compound & space group & functional & result \\
\hline
Y5Se6S2 & P4332, #212 & DFT (r2SCAN) & enthalpy of formation -2.06 eV/atom \\
Sc8InSe6S6 & C2/m & DFT (r2SCAN) & rigidity modulus 26 GPa; elastic modulus 60 GPa \\
Ca2YNbO6 & P21/c, #14 & DFT (r2SCAN) & mean atomic volume 13.1 Å³ per atom \\
CsSn7Se8S6 & P-3 & r2SCAN+rVV10 & rigidity modulus 8 GPa; elastic modulus 21 GPa \\
Rb2Ni9In11 & R-3m, #166 & DFT (r2SCAN) & rigidity modulus 26 GPa; elastic modulus 62 GPa \\
TcAlGe & Cmcm & DFT (r2SCAN) & mean atomic volume 14.2 Å³ per atom \\
Ca5Au2Sb & I4/mcm & DFT (r2SCAN) & mean atomic volume 28.9 Å³ per atom \\
Sc3Zr6C8 & P-31m & DFT (r2SCAN) & enthalpy of formation -0.83 eV/atom \\